β-Si₃N₄(0001) with mixed OH/NH termination (6.0 and 6.0 groups per nm², respectively), reaction O-H* + HfCp2Me2 → O-Hf(C5H5)Me2* + CpH (HfCp2Me2 = bis(cyclopentadienyl)dimethylhafnium), supercell area 1.50 nm², p_gas = 10 Pa; transition-state theory on rev-vdW-DF2//r²SCAN+rVV10 (remark: this method missed its lab check on sticking probabilities; the slab has a lower form; with estimated vibrations); log10(r_net / s⁻¹) per site at 150 °C, competing reactions neglected -14.6; log10(r_net / s⁻¹) per site at 250 °C, competing reactions neglected -12.1; log10(r_net / s⁻¹) per site at 350 °C, competing reactions neglected -10.5; log10(r_net / s⁻¹) per site at 450 °C, competing reactions neglected -9.2
bare TiN(100) surface, reaction Hf(NMe2)4 → C8H23HfN4* + H* (by C-H scission, on the surface's metal atoms; Hf(NMe2)4 = tetrakis(dimethylamido)hafnium) at a full inhibitor layer of acetic acid (bound by AcOH → C2H3O2* + ½ H2; 5.6 per nm²), supercell area 1.78 nm², p_gas = 10 Pa; transition-state theory on r²SCAN+rVV10 (remark: not checked against measurements; from a constrained structure, not a true saddle; its electronic state is in doubt; the final products' energy is unknown; with estimated vibrations); log10(r_net / s⁻¹) per site at 150 °C, competing reactions neglected -37.1; log10(r_net / s⁻¹) per site at 250 °C, competing reactions neglected -31.4; log10(r_net / s⁻¹) per site at 350 °C, competing reactions neglected -27.6
amorphous SiO2 with 4.1 OH per nm², reaction O-H* + IMe → O* and (IMe·H)* (IMe = 1,3-dimethylimidazol-2-ylidene), 1.45 nm² cell, gas at 10 Pa; transition-state theory on HSE06-D3(BJ)//r²SCAN+rVV10 (remark: r2SCAN+rVV10 missed its lab check on sticking probabilities; no saddle was found; one patch of a glass that a learned potential made; the product can fall back, so it assumes a further step that takes 1 s; the reference surface relaxed to a lower form; the slab has a lower form); log10(r_net / s⁻¹) per site at 150 °C, competing reactions neglected 4.4; log10(r_net / s⁻¹) per site at 250 °C, competing reactions neglected 4.4; log10(r_net / s⁻¹) per site at 350 °C, competing reactions neglected 3.3; log10(r_net / s⁻¹) per site at 450 °C, competing reactions neglected 1.0
Ru(0001) (clean surface), reaction Hf(OtBu)4 → C16H35HfO4* + H* (by C-H scission; Hf(OtBu)4 = tetrakis(tert-butoxo)hafnium) at a full inhibitor layer of aniline (bound by aniline → C6H6N* + ½ H2; 1.9 per nm²), supercell area 1.57 nm², p_gas = 10 Pa; transition-state theory on rev-vdW-DF2//r²SCAN+rVV10 (remark: not checked against measurements; assumes that the H is carried off; with estimated vibrations); log10(r_net / s⁻¹) per site at 150 °C, competing reactions neglected -5.0; log10(r_net / s⁻¹) per site at 250 °C, competing reactions neglected -5.2; log10(r_net / s⁻¹) per site at 350 °C, competing reactions neglected -5.2
Mo(110) (clean surface), reaction MoO2(acac)2 → MoO2(acac)2* (between the inhibitors; MoO2(acac)2 = bis(acetylacetonato)dioxomolybdenum) at a full inhibitor layer of bis(dimethylamino)dimethylsilane (bound by SiMe2(NMe2)2 → SiC6H17N2* + ½ H2; 2.0 per nm²), supercell area 1.54 nm², p_gas = 10 Pa; transition-state theory on optB88-vdW//r²SCAN+rVV10 (remark: not checked against measurements; from a constrained structure, not a true saddle; the adsorbed precursor is ionized, so this holds only at about one per cell; the inhibitors move aside, over an unknown barrier; the top may be a constrained point on the way into the layer; with estimated vibrations); log10(r_net / s⁻¹) per site at 150 °C, competing reactions neglected -4.8; log10(r_net / s⁻¹) per site at 250 °C, competing reactions neglected -3.8; log10(r_net / s⁻¹) per site at 350 °C, competing reactions neglected -4.3
W(110) (clean surface), reaction HfCl4 → HfCl3* + Cl* at a full inhibitor layer of methanethiol (bound by MeSH → CH3S* + ½ H2; 8.1 per nm²), less one molecule per cell,, supercell area 1.48 nm², p_gas = 10 Pa; transition-state theory on optB88-vdW//r²SCAN+rVV10 (remark: not checked against measurements; a higher saddle may lie on the way; a lower path may exist; a product has no bond to the surface, and might desorb; an unconfirmed saddle; other bonds change too; the inhibitors move aside, over an unknown barrier; the product can fall back, so it assumes a further step that takes 1 s; the reference layer relaxed to a lower form; with estimated vibrations); log10(r_net / s⁻¹) per site at 150 °C, competing reactions neglected -7.7; log10(r_net / s⁻¹) per site at 250 °C, competing reactions neglected -8.9; log10(r_net / s⁻¹) per site at 350 °C, competing reactions neglected -9.7
Pt(111) (clean surface), reaction Si(nPr)(OMe)3 → Si(nPr)(OMe)2* + OMe* (Si(nPr)(OMe)3 = trimethoxy(propyl)silane), supercell area 1.07 nm², p_gas = 10 Pa; transition-state theory on r²SCAN+rVV10 (remark: this method missed its lab check on sticking probabilities; its electronic state is in doubt; the product can fall back, so it assumes a further step that takes 1 s); log10(r_net / s⁻¹) per site at 150 °C, competing reactions neglected -7.9; log10(r_net / s⁻¹) per site at 250 °C, competing reactions neglected -8.3; log10(r_net / s⁻¹) per site at 350 °C, competing reactions neglected -9.6; log10(r_net / s⁻¹) per site at 450 °C, competing reactions neglected -10.5
amorphous HfO₂ surface bearing 6.7 OH groups per nm², reaction OH* + Hhfac → hfac* + H2O (Hhfac = hexafluoroacetylacetone (enol)), supercell area 1.19 nm², p_gas = 10 Pa; transition-state theory on ωB97M-V//r²SCAN+rVV10 (remark: r2SCAN+rVV10 missed its lab check on sticking probabilities; one patch of a glass that a learned potential made; other bonds change too; with estimated vibrations); log10(r_net / s⁻¹) per site at 150 °C, competing reactions neglected 4.2; log10(r_net / s⁻¹) per site at 250 °C, competing reactions neglected 4.2; log10(r_net / s⁻¹) per site at 350 °C, competing reactions neglected 3.2; log10(r_net / s⁻¹) per site at 450 °C, competing reactions neglected 2.8
Cu(110) (clean surface), reaction SiMe3(NMe2) → SiMe3* + NMe2* (SiMe3(NMe2) = (dimethylamino)trimethylsilane), supercell area 1.08 nm², p_gas = 10 Pa; transition-state theory on rev-vdW-DF2//r²SCAN+rVV10 (remark: this method missed its lab check on sticking probabilities; a lower path may exist; the product can fall back, so it assumes a further step that takes 1 s; with estimated vibrations); log10(r_net / s⁻¹) per site at 150 °C, competing reactions neglected -8.6; log10(r_net / s⁻¹) per site at 250 °C, competing reactions neglected -8.1; log10(r_net / s⁻¹) per site at 350 °C, competing reactions neglected -9.2; log10(r_net / s⁻¹) per site at 450 °C, competing reactions neglected -10.0
amorphous TiO₂ surface bearing 4.1 OH groups per nm², reaction O-H* + Hf(NMe2)4 → O-Hf(NMe2)3* + HNMe2 (Hf(NMe2)4 = tetrakis(dimethylamido)hafnium) at a full inhibitor layer of pyridine (bound by pyridine + H* → C5H6N*; 1.4 per nm²), supercell area 1.46 nm², p_gas = 10 Pa; transition-state theory on rev-vdW-DF2//r²SCAN+rVV10 (remark: not checked against measurements; from a constrained structure, not a true saddle; includes a rearrangement of the surface; one patch of a glass that a learned potential made; the reference layer relaxed to a lower form; with estimated vibrations); log10(r_net / s⁻¹) per site at 150 °C, competing reactions neglected 2.9; log10(r_net / s⁻¹) per site at 250 °C, competing reactions neglected 1.2; log10(r_net / s⁻¹) per site at 350 °C, competing reactions neglected 0.0
hydroxylated monoclinic ZrO₂(1̄11) with 4.5 bridging OH nm⁻², reaction O-H* + Hf(NMe2)4 → O-Hf(NMe2)3* + HNMe2 (Hf(NMe2)4 = tetrakis(dimethylamido)hafnium), supercell area 1.33 nm², p_gas = 10 Pa; transition-state theory on HSE06-D3(BJ)//r²SCAN+rVV10 (remark: r2SCAN+rVV10 missed its lab check on sticking probabilities; includes a rearrangement of the surface); log10(r_net / s⁻¹) per site at 150 °C, competing reactions neglected 4.1; log10(r_net / s⁻¹) per site at 250 °C, competing reactions neglected 4.1; log10(r_net / s⁻¹) per site at 350 °C, competing reactions neglected 4.0; log10(r_net / s⁻¹) per site at 450 °C, competing reactions neglected 4.0
amorphous Al₂O₃ surface bearing 7.2 OH groups per nm², reaction O-H* + MoCl5 → O-MoCl4* + HCl at a full inhibitor layer of benzotriazole (bound by benzotriazole + OH* → C6H4N3* + H2O; 3.6 per nm²), less one molecule per cell,, supercell area 1.11 nm², p_gas = 10 Pa; transition-state theory on rev-vdW-DF2//r²SCAN+rVV10 (remark: not checked against measurements; from a constrained structure, not a true saddle; one patch of a glass that a learned potential made; the slab has a lower form; the true top may be higher; with estimated vibrations); log10(r_net / s⁻¹) per site at 250 °C, competing reactions neglected -0.7; log10(r_net / s⁻¹) per site at 400 °C, competing reactions neglected -1.1; log10(r_net / s⁻¹) per site at 550 °C, competing reactions neglected -1.3
Si(100)-(2×1):H with one H per dimer atom, reaction Mo(MeCp)(CO)2(NO) → MoC8H7NO3* (in which the surface's Si-Si bond parts; Mo(MeCp)(CO)2(NO) = dicarbonyl(methylcyclopentadienyl)(nitrosyl)molybdenum), supercell area 1.18 nm², p_gas = 10 Pa; transition-state theory on HSE06-D3(BJ)//r²SCAN+rVV10 (remark: r2SCAN+rVV10 missed its lab check on sticking probabilities; a higher saddle may lie on the way; other bonds change too; with estimated vibrations); log10(r_net / s⁻¹) per site at 150 °C, competing reactions neglected -25.8; log10(r_net / s⁻¹) per site at 250 °C, competing reactions neglected -21.1; log10(r_net / s⁻¹) per site at 350 °C, competing reactions neglected -17.9; log10(r_net / s⁻¹) per site at 450 °C, competing reactions neglected -15.5
wurtzite CoO(0001) with 5.7 bridging OH per nm² (a model of cobalt's native oxide), reaction MoO2Cl2 → MoO2Cl* + Cl*, 1.40 nm² cell, gas at 10 Pa; transition-state theory on HSE06-D3(BJ)//r²SCAN+rVV10 (remark: r2SCAN+rVV10 missed its lab check on sticking probabilities; includes a rearrangement of the surface; other bonds change too; the product can fall back, so it assumes a further step that takes 1 s); log10(r_net / s⁻¹) per site at 150 °C, competing reactions neglected 2.4; log10(r_net / s⁻¹) per site at 250 °C, competing reactions neglected 2.0; log10(r_net / s⁻¹) per site at 350 °C, competing reactions neglected 1.8; log10(r_net / s⁻¹) per site at 450 °C, competing reactions neglected 1.6